First-principles data

HSE06 (partly with r2SCAN force constants) + T-matrix predicts that $\mathrm{As_{In}}$ in cubic indium sesquioxide (indium site of S$_6$ point symmetry, defect with charge +2 e) (remark: not checked against measurements; the defect's scattering is probably a little low; a charged defect's resonance can depend on the cell's size) has a lowest resonance frequency in phonon scattering from the phase shifts, including broad resonances of 3.9 THz.
ωB97M-V//ωB97X-D3(BJ) gives gaseous MoH3Cl a multiplicity of the electronic ground state of 3.
rev-vdW-DF2 predicts that an ordered monolayer of the phosphonic acid C6H6F9O3P (R-PO(OH)2 → RPO3H* + ½ H2, R = 1H,1H,2H,2H-perfluorohexyl) on clean Ru(0001) (1-molecule cell, 2.27 molecules/nm²) (remark: not checked against measurements) has a ΔE$_{rxn}$ per molecule (vs uncoated surface + gas, negative if favourable) of -2.00 eV, a grafting energy per unit area from the vapour onto the ungrafted surface (negative = favourable) of -4.5 eV/nm² and a work function of the bare surface of 5.38 eV.
r²SCAN predicts that BaSnO$_3$ (barium tin oxide) (Pm-3m) (cubic perovskite phase, loaded in tension along [111] under uniaxial-stress conditions) has a lateral strain ε$_{lat}$ normal to the plane containing the load axis and [1-10] at 1% longitudinal tensile strain of -0.2 %, a lateral strain ε$_{lat}$ normal to the plane containing the load axis and [1-10] at 2.5% longitudinal tensile strain of -0.6 %, a lateral strain ε$_{lat}$ normal to the plane containing the load axis and [1-10] at 5% longitudinal tensile strain of -1.1 %, a lateral strain ε$_{lat}$ normal to the plane containing the load axis and [1-10] at 7.5% longitudinal tensile strain of -1.5 % and a lateral strain ε$_{lat}$ normal to the plane containing the load axis and [1-10] at 10% longitudinal tensile strain of -1.9 %.
r²SCAN predicts that Mn at the Σ5 (001) twist boundary in face-centred cubic Rh (Rh substitutional site, 1.1 Å off the boundary plane, 1 solute/0.72 nm²) (remark: this method missed its lab check) has a dopant or impurity segregation energy, bulk Rh substitutional site as zero (negative if trapped) of -0.07 eV.
r2SCAN molecular dynamics predicts that the recoil ejection of O from the surface of rearranged form of fluorinated β-Ga2O3(010), with terminal F and bridging F (kick 50° from the outward normal at a random open azimuth to the O atom, which has 3 O-Ga bonds to the surface and lies 1.75 Å below the highest atom, 1.37 nm² cell at 0 K, one trajectory after a recoil of 12.45 eV) has a magnetization integrated over the atomic spheres of the O at 6.87 fs of 0.00 μ_B, a magnetization integrated over the atomic spheres of the O at 14.79 fs of 0.47 μ_B, a magnetization integrated over the atomic spheres of the O at 25.26 fs of 1.19 μ_B, a magnetization integrated over the atomic spheres of the O at 36.03 fs of 1.35 μ_B, a magnetization integrated over the atomic spheres of the O at 48.69 fs of 1.46 μ_B and a magnetization integrated over the atomic spheres of the O at 66.17 fs of 1.55 μ_B.
PBEsol on HSE06 geometries gives $\mathrm{Ca_{Al}}$–$\mathrm{Be_{Al}}$ in w-aluminium nitride (charge -1, spin 1/2, about C1 symmetry, nucleus: Al with 4 N at 1.88 to 1.90 Å, 4.35 Å from the atom with the most spin) a ²⁷Al nuclear quadrupole coupling constant (NQCC) of 1.63 MHz and a net spin within the atom's Voronoi cell of 0.012 electrons.
one-shot HSE06 on r2SCAN+rVV10 orbitals and geometries predicts that an isolated slab with 6 metal-atom layers built from bulk ferroelectric Pca21 HfO$_2$ in the (001) orientation (polar axis ∥ c, 1×2 cell (52 Å²), F⁻ added on the (+) face and O→F substitution on the (−) face, 1 each per cell) (remark: not checked against measurements; the k-mesh can miss a band edge) has an EA of the negatively polarized surface of 3.06 eV.
binary-encounter-Bethe (BEB) theory on G0W0 levels//ωB97X-D3(BJ) predicts that gaseous GeMe3(StBu) (name: (tert-butanethiolato)trimethylgermane) (remark: not checked against measurements) has a position of the maximum in the electron ionisation cross-section of 68 eV.
PBEsol on r2SCAN geometries gives $\mathrm{Sn_{W}}$ in WC (tungsten monocarbide) (P-6m2) (chemical potentials bounded by the elemental phases or spontaneous vacancy formation, competing compounds not considered) (remark: not checked against measurements) a heat of solution of bulk tin at the W-rich limit of 5.89 eV and a heat of solution of bulk tin at the C-rich limit of 5.39 eV.
LAK on r2SCAN geometries gives an In atom (bonded to 6 O; 3.39 Å from the defect) at interstitial H (charge +1; as a hydroxyl; nearest metals Ga at 2.3 Å, In at 2.5 Å, Zn at 2.5 Å, In at 2.8 Å and In at 3.4 Å) in InGaZnO$_4$ with an amorphous structure (remark: such values missed their lab check, which had only other elements; a learned potential made the glass; includes a lasting rearrangement of the glass) a ¹¹⁵In C_Q of -234 MHz.
HSE06 on r2SCAN geometries gives a Zn atom (bonded to 3 O at 1.89 to 1.97 Å) in indium zinc oxide (amorphous, 1 In per 5 Zn) (defect-free, melt-quenched sample 6) (remark: such values missed their lab check; a learned potential made the glass) a ⁶⁷Zn quadrupolar coupling constant C_Q of 45.2 MHz.
r2SCAN+rVV10 predicts that a C atom (bonded to 3 H and Ga, and to Co of the surface) of intact adsorbed GaMe3 on clean Co(0001) (coverage 1.19 × 10¹⁴ cm⁻²) (remark: at best metastable, as a reacted form is lower) has a minimum C–H bond length of 1.09 angstrom, a longest C–H bond of 1.12 angstrom, a carbon–gallium bond length of 2.07 angstrom, a bond length between adsorbate C and surface Co of 2.34 angstrom and a perpendicular height above the outermost heavy atom of the adsorbate-free substrate of 2.5 angstrom.
rev-vdW-DF2 gives the band of the bend of OH bonded to Si (the highest in wavenumber of 3 such; one mode per cell) at the reacting site before the step O-H* + SiMe3(NEt2) → O-SiMe2(NEt2)* + CH4 on amorphous SiO$_2$ with a surface OH density of 4.1 nm⁻² (1.5 nm² supercell) (remark: such values missed their lab check in r2SCAN+rVV10; one small patch, and a learned potential made the glass) a band position (harmonic approximation) of 1143 cm-1.
CCSD(T)//ωB97X-D3(BJ) gives the gas-phase dissociative ionization e⁻ + TiCp(OMe) → TiCp + OCH3⁺ (rearranged) + 2 e⁻ (remark: not checked against measurements; a ground state's spin is unsure) a thermodynamic threshold energy at 0 K of 12.33 eV.
HISS gives $\mathrm{O_{i}}$ in A-lanthanum(III) oxide (total spin moment of 0 μB in the 0 charge state and 1 μB in the -1 charge state, with a metastable structure in the -1 charge state) (remark: one charge is never the lowest (negative U); from an extrapolated curve; such barriers missed their lab check, and real ones can be far lower) an E$_b$,n (classical, CC diagram, q = 0 before capture) of 0.14 eV and a nonradiative electron capture barrier in the Marcus approximation, charge state 0 before capture of 0.15 eV.